Simulation summary

Sc6GaN7 (C2/m, monoclinic), S substitutional on N (site 4 of 4), 1 in 21
functional: rev-vdW-DF2
remark: doubtful: it includes the strain energy of another functional's geometry
substitution energy: 1.12 eV

Hf3C2Si (P6_3/mmc, hexagonal), Mo substitutional on Hf (3-fold site), 1 in 18
functional: DFT (r2SCAN)
density of states within about 0.4 eV of the Fermi level: 0.276 states/eV per atom

Fr2KRuF6 (Fm-3m), neutral K-on-Fr antisite, 30-atom cell
functional: DFT (PBEsol)
density of states within about 0.4 eV of the Fermi level: 0.459 states/eV per atom
spin polarisation near the Fermi level: -82.72 %
net spin moment of the cell: 3 μB
largest spin moment on one atom: 0.691 μB

SrLaTi2O6 (Pmn2_1, orthorhombic), H substitutional on O (site 3 of 4), 1 in 24
functional: HISS
density of states within about 0.4 eV of the Fermi level: 0.240 states/eV per atom